{"formula": "CaZrSb2", "sg": "R-3m", "xc": "PBE", "average volume per atom [Å^3/atom]": 28.3}
{"formula": "Co2AsSb", "sg": "Cm", "case": "(010)-oriented surface, 5.5 Å thick layer", "xc": "PBEsol", "calculated bandgap energy [eV]": 0.00}
{"formula": "K3P", "sg": "P63/mmc", "case": "(0001)-oriented surface, 9.7 Å thick layer", "xc": "LDA", "valence band maximum below the vacuum level [eV]": 2.29}
{"formula": "MgAg2", "sg": "Cmcm", "xc": "r2SCAN", "remark": "doubtful: it includes the strain energy of another functional's geometry", "formation energy [eV/atom]": -0.15}
{"formula": "GaAlNAs", "sg": "P3m1", "case": "(11-20)-oriented surface, 5.3 Å thick layer", "xc": "MACE-MPA-0 (machine-learned potential)", "surface energy σ [J/m2]": 0.60}
{"formula": "BaSiN2", "sg": "Cmce", "case": "(001) surface, 7.7 Å film", "xc": "PET-MAD-S 1.6 (machine-learned potential)", "surface energy σ [J/m2]": 1.45}
{"formula": "Mn2NiO3", "sg": "P-3m1", "case": "(10-10)-oriented surface, 5.3 Å thick layer", "xc": "PBEsol", "workfunction [eV]": 4.58}
{"formula": "TiAl", "sg": "P4/nmm", "case": "(100) surface, 7.0 Å film", "xc": "r²SCAN+rVV10", "remark": "doubtful: it includes the strain energy of another functional's geometry", "surface energy σ [J/m2]": 1.98}